Calculations on CuRu2O6 (space group P42/mnm) with r2SCAN yield a Curie temperature (Tc) of 270 K, a T_MFA of 459 K and a θCW of -470 K.
Calculations on AlPdScZn (space group F-43m, cubic) with r2SCAN yield a cell volume per atom of 16 A^3/atom.
Calculations on C₁₆H₁₈CuN₄O₁₂ (space group P-1, triclinic) with r²SCAN+rVV10 shifted to the HSE06 gap yield a photon energy at which the direct absorption coefficient reaches 1 μm⁻¹ of 4.40 eV, a calculated offset of the absorption onset above the band gap of 1.08 eV, a photon energy at which the direct absorption coefficient reaches 10 μm⁻¹ of 5.24 eV, a direct absorption coefficient at 589 nm of 0.00 per μm and a photovoltaic efficiency limit of a 0.5 μm film from direct optical transitions of 0.8 %.
Calculations on LiBaSbS3 (space group Pbam) with r²SCAN+rVV10 yield a Ba 5p electron count per atom (filled states) of 6.0, a barium 5p band centre (filled states only, valence band top at zero) of -11.96 eV, a Sb 5s electron count per atom (filled states) of 1.7, an antimony 5s band centre (filled states only, valence band top at zero) of -8.17 eV, a Sb 5p electron count per atom (filled states) of 2.6 and a S 3p electron count per atom (filled states) of 5.0.
Calculations on Rh₃Sm (space group P6₃/mmc, hexagonal) with r2SCAN yield an unscreened Drude plasma energy of 3.73 eV, a smallest principal value of unscreened ħω_p of 3.38 eV, a lowest volume plasmon energy Ep of 10.09 eV, a plasmonic FOM (−Re ε/Im ε) at 633 nm of 0.37, a solar energy absorption of an opaque layer of 33 % and a light transmittance τv of a 10 nm layer of 17 %.
With r²SCAN+U, we obtain for NbO₄Ti (space group Cmmm, orthorhombic) an enthalpy of formation of -3.1 eV per atom.
Calculations on Cu₂RbTaTe₄ (space group Ama2, orthorhombic) with r²SCAN+rVV10 yield a calculated direct gap Eg,dir with spin-orbit coupling included of 1.34 eV.
Calculations on InMg₃Pt₃ (space group R-3m, rhombohedral) with r2SCAN yield a L* (CIELAB colour) of 83, a CIELAB a* of -1, a CIELAB b* of 9 and a chroma (C*ab) of 9.